According to PBEsol ΔSCF on r2SCAN+rVV10 geometries, a surface Ru atom (bonded to 6 Al and 4 Ru, and to Cl of the adsorbate; level with the adsorbate-free surface's top heavy atom; one of 2 alike) beside reacted SOCl2 (split into OS (on Al and Ru) and 2 × Cl (on Al and Ru)) on pristine RuAl (110) facet (θ = 1.00 nm⁻²) (remark: its lab check passed, but had no case like this; other products may be lower) has an EB(Ru 3d5/2) − EB(substrate Ru 3d5/2) of -0.02 eV.